SnCoLa$_2$O$_6$ (P2$_1$/c, #14); r2SCAN+U+rVV10; calculated E$_g$ (direct): 3.41 eV
NiAgKF$_6$ (F-43m, #216); r2SCAN+U; magnetic moment per atom: 0.0 Bohr magnetons per atom
Ga8GeAs6Te (F-43m); r2SCAN; magnetic moment per atom: 0.0 Bohr magnetons per atom
RbCO$_2$N$_4$ (C2/c, #15); r2SCAN+rVV10; magnetic moment per atom: 0.0 Bohr magnetons per atom
TiO$_4$C (Fdd2, #43); r2SCAN+rVV10; ρ$_{calc}$: 3.04 g/cc; E$_{compound}$ − E$_{competing}$ phases: 42 meV atom⁻¹; cohesive energy (E$_{coh}$): 6.34 eV per atom
CaMgFeTe3 (P4mm); r2SCAN; formation energy per atom: -0.7 eV per atom
AuPd$_2$Ni (P4/mmm, #123); PBEsol; elastic shear modulus: 64 GPa; modulus of elasticity: 174 GPa
tellurium trioxide (P-1, #2); r2SCAN; calculated E$_g$ (direct): 1.55 eV